Simulation summary

| compound | symmetry | case | theory | result |
|---|---|---|---|---|
| monoclinic Cr2Li3NaO8 | C2/m, No. 12 | - | PET-OMAD-S (machine-learned potential) | G_VRH 21.68 GPa; aggregate Young's modulus Y (VRH) 56.67 GPa; highest Gamma-point phonon wavenumber of the calculated cell 950.3 cm^-1; formation energy referenced to the Cmcm phases of Na2CrO4 and Li2CrO4 2.611 meV/atom |
| trigonal CoCuSn2 | P-3m1, No. 164 | (11-20) slab, 4.0 Å film | DFT (PBEsol) | magnetic moment per atom 0.15 μB/atom |